[PBEsol on r²SCAN+rVV10 geometries] short-circuited W(110)/Hf0.5Zr0.5O2(001)/W(110) capacitor with a polar Pca2_1 film, 8 cation planes thick, ordered alloy, bcc W strained to fit the film, abrupt single-domain model, polarization counted from cubic fluorite, with 1/2 O added for each outermost cation at its top interface, at the bottom electrode (remark: the same calculation in r2SCAN+rVV10 missed its lab check; includes any change in the interface's bonding): change in electron barrier height on polarisation reversal (pointing away from the electrode minus towards it) = -0.47 eV
[spin-polarized r²SCAN+rVV10 on geometries relaxed without spin] MFM capacitor at V = 0 (film: Pca21 Hf0.5Zr0.5O2 (001), both electrodes: TiN (111) with Ti termination), 8 cation planes thick, ordered alloy, rock-salt TiN strained to fit the film, abrupt single-domain model, polarization counted from cubic fluorite, with Mo in place of the metal of the electrode's first plane at its top interface, at the top electrode (remark: the same calculation in r2SCAN+rVV10 missed its lab check; includes any change in the interface's bonding): change in electron barrier height on polarisation reversal (pointing away from the electrode minus towards it) = -0.60 eV
[LDA on r²SCAN+rVV10 geometries] MFM capacitor at V = 0 (film: Pca21 Hf0.5Zr0.5O2 (001), both electrodes: TaN (111) with Ta termination), 8 cation planes thick, ordered alloy, rock-salt TaN strained to fit the film, abrupt single-domain model, polarization counted from cubic fluorite, with 1/2 O added and 1/2 H added for each outermost cation at its top interface, at the top electrode (remark: the same calculation in r2SCAN+rVV10 missed its lab check; an electrode reconstructed; a band edge may be pinned at the Fermi level; includes any change in the interface's bonding): change in electron barrier height on polarisation reversal (pointing away from the electrode minus towards it) = -0.89 eV
[LDA on r²SCAN+rVV10 geometries] short-circuited Mo(110)/ZrO2(001)/Mo(110) capacitor with a polar Pca2_1 film, 8 cation planes thick, bcc Mo strained to fit the film, abrupt single-domain model, polarization counted from cubic fluorite, with 1 O added for each outermost cation at its top interface, at the bottom electrode (remark: the same calculation in r2SCAN+rVV10 missed its lab check; includes any change in the interface's bonding): change in electron barrier height on polarisation reversal (pointing away from the electrode minus towards it) = 0.01 eV
[PBEsol with a finer k-mesh on r²SCAN+rVV10 geometries] Pt(111)/wz-Al0.67Sc0.33N(0001)/Pt(111) heterostructure under short-circuit conditions, 8 cation planes thick, ordered alloy with zigzag chains of the rarer cation, fcc Pt strained to fit the film, abrupt single-domain model, with Ti in place of the metal of the electrode's first plane at its top interface, at the bottom electrode (remark: the same calculation in r2SCAN+rVV10 missed its lab check; an electrode reconstructed; includes any change in the interface's bonding): change in electron barrier height on polarisation reversal (pointing away from the electrode minus towards it) = -0.55 eV
[r²SCAN+rVV10] t-PbZr0.5Ti0.5O3(001) (space group P4mm) between Co-terminated CoAl(001) electrodes in short circuit, 17 cation planes thick, ending in PbO, ordered alloy, CsCl-type CoAl strained to fit the film, abrupt single-domain model (remark: this method missed its lab check; sensitive to spin; includes any change in the interface's bonding): change in electron barrier height on polarisation reversal (pointing away from the electrode minus towards it) = 0.71 eV, effective interfacial screening length = 0.040 Å
[LDA on r²SCAN+rVV10 geometries] a shorted capacitor of polar (Pca21) Hf0.5Zr0.5O2 (001) between Mo(110) electrodes, 8 cation planes thick, ordered alloy, at +1% biaxial strain, bcc Mo strained to fit the film, abrupt single-domain model, polarization counted from cubic fluorite (remark: the same calculation in r2SCAN+rVV10 missed its lab check; includes any change in the interface's bonding): change in electron barrier height on polarisation reversal (pointing away from the electrode minus towards it) = 0.17 eV
[LDA on r²SCAN+rVV10 geometries] short-circuited Ru(0001)/Hf0.5Zr0.5O2(111)/Ru(0001) capacitor with a polar Pca2_1 film, 6 cation planes thick, ordered alloy, hcp Ru strained to fit the film, abrupt single-domain model, polarization counted from cubic fluorite, with Mg in place of all the outermost cations and 1 O removed for each outermost cation at its top interface, at the top electrode (remark: the same calculation in r2SCAN+rVV10 missed its lab check; includes any change in the interface's bonding): change in electron barrier height on polarisation reversal (pointing away from the electrode minus towards it) = 0.56 eV
[r²SCAN+rVV10] Mo(110)/wz-Al0.67Sc0.33N(0001)/Mo(110) heterostructure under short-circuit conditions, 8 cation planes thick, ordered alloy with zigzag chains of the rarer cation, bcc Mo strained to fit the film, single domain, with Si in place of all the outermost cations at its top interface, at the top electrode (remark: this method missed its lab check; an interface reacted; includes any change in the interface's bonding): change in electron barrier height on polarisation reversal (pointing away from the electrode minus towards it) = -1.22 eV, effective interfacial screening length = -0.048 Å
[PBEsol on r²SCAN+rVV10 geometries] short-circuited SrVO3(001)/wurtzite GaN(0001)/SrVO3(001) capacitor with VO2-terminated electrodes, 8 cation planes thick, cubic perovskite SrVO3 strained to fit the film, abrupt single-domain model (remark: the same calculation in r2SCAN+rVV10 missed its lab check; an electrode reconstructed; sensitive to spin; a band edge is near the Fermi level in r2SCAN+rVV10, so carriers may spill into the film; includes any change in the interface's bonding): change in electron barrier height on polarisation reversal (pointing away from the electrode minus towards it) = 1.46 eV
[spin-polarized r²SCAN+rVV10 on geometries relaxed without spin] a shorted capacitor of wurtzite Al0.75Y0.25N (0001) between Zr-ended ZrB2(0001) electrodes, 8 cation planes thick, ordered alloy with zigzag chains of the rarer cation, AlB2-type ZrB2 strained to fit the film, abrupt single-domain model (remark: the same calculation in r2SCAN+rVV10 missed its lab check; the electrode is strained by up to 5.6%; carriers spilled into the film in r2SCAN+rVV10, so barriers and fields reflect a pinned band edge, not the interface; includes any change in the interface's bonding): change in electron barrier height on polarisation reversal (pointing away from the electrode minus towards it) = -2.23 eV
[RPBE on r²SCAN+rVV10 geometries] Mo(111)/wz-Al0.86B0.14N(0001)/Mo(111) heterostructure under short-circuit conditions, 8 cation planes thick, ordered alloy with zigzag chains of the rarer cation, bcc Mo strained to fit the film, abrupt single-domain model (remark: the same calculation in r2SCAN+rVV10 missed its lab check; includes any change in the interface's bonding): change in electron barrier height on polarisation reversal (pointing away from the electrode minus towards it) = 0.72 eV
[PBEsol on r²SCAN+rVV10 geometries] wurtzite Zn0.67Mg0.33O(0001) capacitor with N-terminated WN(0001) electrodes under short-circuit boundary conditions, 8 cation planes thick, ordered alloy with zigzag chains of the rarer cation, NiAs-type WN strained to fit the film, abrupt single-domain model (remark: the same calculation in r2SCAN+rVV10 missed its lab check; an electrode reconstructed; carriers spilled into the film in r2SCAN+rVV10, so barriers and fields reflect a pinned band edge, not the interface; includes any change in the interface's bonding): change in electron barrier height on polarisation reversal (pointing away from the electrode minus towards it) = 0.52 eV
[PBEsol with a finer k-mesh on r²SCAN+rVV10 geometries] shorted PbZr0.5Ti0.5O3-based FeCAP (P4mm phase, (001) orientation) with Au(001) electrodes, 16 cation planes thick, ending in (Zr,Ti)O2 below and PbO above, ordered alloy, fcc Au strained to fit the film, abrupt single-domain model, at the top electrode (remark: the same calculation in r2SCAN+rVV10 missed its lab check; sensitive to the k-mesh; includes any change in the interface's bonding): change in electron barrier height on polarisation reversal (pointing away from the electrode minus towards it) = 1.27 eV
[RPBE on r²SCAN+rVV10 geometries] a shorted capacitor of polar (Pca21) HfO2 (001) between B-ended ZrB2(0001) electrodes, 8 cation planes thick, AlB2-type ZrB2 strained to fit the film, abrupt single-domain model, polarization counted from cubic fluorite (remark: the same calculation in r2SCAN+rVV10 missed its lab check; includes any change in the interface's bonding): change in electron barrier height on polarisation reversal (pointing away from the electrode minus towards it) = -1.11 eV
[spin-polarized r²SCAN+rVV10 on geometries relaxed without spin] a shorted capacitor of polar (Pca21) Hf0.5Zr0.5O2 (111) between Pt(111) electrodes, 6 cation planes thick, ordered alloy, fcc Pt strained to fit the film, abrupt single-domain model, polarization counted from cubic fluorite, with W in place of all the outermost cations and 1 O added for each outermost cation at its top interface, at the bottom electrode (remark: the same calculation in r2SCAN+rVV10 missed its lab check; an electrode reconstructed; sensitive to spin; includes any change in the interface's bonding): change in electron barrier height on polarisation reversal (pointing away from the electrode minus towards it) = -0.06 eV